{"compound": "gadolinium cuprate", "space_group": "I4/mmm", "method": "r2SCAN meta-GGA", "maximum magnetic moment on an individual atom [Bohr magnetons]": 6.85, "μ_0M [T]": 0.00, "energy change from FM to the most stable non-FM ordering [meV per magnetic atom]": -27}
{"compound": "SrMnSnS4", "space_group": "Fdd2", "method": "r2SCAN+rVV10", "maximum magnetic moment on an individual atom [Bohr magnetons]": 4.18, "μ_0M [T]": 0.00, "energy change from FM to the most stable non-FM ordering [meV per magnetic atom]": -12}
{"compound": "manganese uranate", "space_group": "Cmmm", "method": "HSE06 hybrid DFT", "remark": "the magnetic order is undecided", "maximum magnetic moment on an individual atom [Bohr magnetons]": 4.18, "μ_0M [T]": 0.74, "energy change from FM to the most stable non-FM ordering [meV per magnetic atom]": 0.0}
{"compound": "RbYMnWO6", "space_group": "P21", "method": "r2SCAN meta-GGA", "maximum magnetic moment on an individual atom [Bohr magnetons]": 3.92, "μ_0M [T]": 0.00, "energy change from FM to the most stable non-FM ordering [meV per magnetic atom]": -10}
{"compound": "vanadium tetraphosphide", "space_group": "C2/c", "method": "r2SCAN meta-GGA", "maximum magnetic moment on an individual atom [Bohr magnetons]": 1.62, "μ_0M [T]": 0.00, "energy change from FM to the most stable non-FM ordering [meV per magnetic atom]": -145}
{"compound": "Co2MnSi", "space_group": "Imm2", "experiment": "Co2MnSi (L21, Fm-3m): ordered moment = 3.6 μB (for Mn); Co2MnSi (full Heusler, Fm-3m): saturation magnetisation = 1.27 T", "method": "r2SCAN meta-GGA", "maximum magnetic moment on an individual atom [Bohr magnetons]": 3.17, "μ_0M [T]": 1.56, "magnitude of the spin polarization at the Fermi level [%]": 31, "energy change from FM to the most stable non-FM ordering [meV per magnetic atom]": 33}
{"compound": "Mn3Co4Ga", "space_group": "R-3m", "method": "r2SCAN meta-GGA", "maximum magnetic moment on an individual atom [Bohr magnetons]": 3.25, "μ_0M [T]": 0.00, "magnitude of the spin polarization at the Fermi level [%]": 0.00, "energy change from FM to the most stable non-FM ordering [meV per magnetic atom]": -16}
{"compound": "hedenbergite (CaFeSi2O6)", "method": "r2SCAN+U", "maximum magnetic moment on an individual atom [Bohr magnetons]": 3.48, "μ_0M [T]": 0.00, "energy change from FM to the most stable non-FM ordering [meV per magnetic atom]": -2}